AuV2O6 (P-1, #2), element: O; r2SCAN+U; energy of a vacancy of O in a face 2.74 eV
SnSi7 (P63mc); the study of doping limits (r2SCAN+rVV10, against HSE06's band edges); p-type doping limit above the valence-band top -1.50 eV; n-type doping limit below the conduction-band bottom -1.05 eV
MgNiO3 (R-3, #148); r2SCAN+rVV10, for its lowest face; surface energy 1.21 J/m²; ionisation energy of the face 7.74 eV
Hf7N (P63/mmc), (11-22) surface; DFT (PBEsol); work function 3.30 eV
CsTl3Mo2O8 (P-3m1); r2SCAN+rVV10; density 6.26 g/cm³; energy above competing phases 12 meV/atom; cohesive energy 4.85 eV/atom
Sr11P6O2 (P-4m2, #115); r2SCAN meta-GGA; calculated band gap 1.27 eV
LiTa2B6 (P6/mmm); r2SCAN meta-GGA; formation energy -0.65 eV/atom
CdSeS (Pca21, #29); r2SCAN meta-GGA; net magnetic moment 0.00 μB/atom
Mg9Ni4Cu5Sb9 (I-4m2, #119); HSE06 hybrid DFT; calculated band gap 0.00 eV
CsRbBa2Hf2Ta2O12 (Pmma, #51); r2SCAN meta-GGA; bulk modulus 97 GPa
Zr4Be2Ge6TeS (P4mm, #99); r2SCAN meta-GGA; volume 17.8 Å³/atom
TlHfO(AsO4) (Pna21, #33); r2SCAN meta-GGA; bulk modulus 70 GPa
Al5As3S3 (Pc, #7), substitutional germanium impurity at the arsenic site (Ge_As); the study of a defect (r2SCAN+rVV10, against HSE06's band edges); defect's formation energy in mid-gap, under the growth that favours it 0.88 eV
TlAg16Al15Se24S8 (P1, #1); r2SCANh; formation energy -0.79 eV/atom
Ruddlesden-Popper Sr2TiO4; the study of doping limits (r2SCAN, against HSE06's band edges); n-type doping limit below the conduction-band bottom -1.49 eV
CsNiO2F (Ama2, #40); r2SCAN+U; volume 16.7 Å³/atom
Gd2Cr3O12 (Fddd, #70); r2SCAN meta-GGA; bulk modulus 72 GPa
KNi4Sc16Ge4Te16 (P2/m, #10); r2SCAN+rVV10; net magnetic moment 0.00 μB/atom
Sc6Ni12IrPt3Si7 (R3m, #160); r2SCAN meta-GGA; density 8.26 g/cm³; energy above competing phases 30 meV/atom; cohesive energy 5.55 eV/atom; states at Fermi level 0.54 per eV per atom
Nb3C2O2 (R-3m, #166), (0001) slab; r2SCAN meta-GGA; work function 5.37 eV
Sc6C3Sb2HF (P3m1); r2SCAN meta-GGA; formation energy -1.19 eV/atom
Zr7SnO16 (P-1, #2), neutral vacant oxygen site (Va_O); r2SCAN meta-GGA; change of the net moment by a vacancy 0.00 μB
Hf2Zr5B4N4 (R3m, #160), (10-14) slab; r2SCAN meta-GGA; surface energy 2.50 J/m2
NiIrP (P4/nmm, #129); r2SCAN meta-GGA; density 11.86 g/cm³; energy above competing phases 26 meV/atom; cohesive energy 5.55 eV/atom; states at Fermi level 0.35 per eV per atom
Ni5BeGe3 (P63/mcm, #193), (10-12) slab, no spin; r2SCAN meta-GGA; work function 4.63 eV
Mg7AlSbTe7 (Pmm2); a search for surface states (r2SCAN+rVV10) (remark: may differ on a face or cut of like energy); calculated semilocal surface band gap 2.31 eV
Hf4GaSn2N2 (P63/mmc, #194); r2SCAN meta-GGA; volume 18.0 Å³/atom
Rb4NaY2TaO8 (Cmce); G0W0@r2SCAN; calculated band gap by G0W0 5.42 eV
Pr2CuGe6H3 (C2/m); r2SCAN meta-GGA; density 5.89 g/cm³; energy above competing phases 175 meV/atom; states at Fermi level 0.20 per eV per atom
ZnInAsTe (Pmn21, #31); DD-r2SCANH with spin-orbit coupling; calculated band gap 1.16 eV
La2ScTiGe2 (Immm, #71), (0 0 1) slab; PET-MAD; adsorption energy of whole N2 by a learned potential, which relaxed the structures -0.66 eV
Ca4(CN2)N2 (Pnma, #62); r2SCAN+rVV10; shear modulus 30 GPa; Young's modulus 78 GPa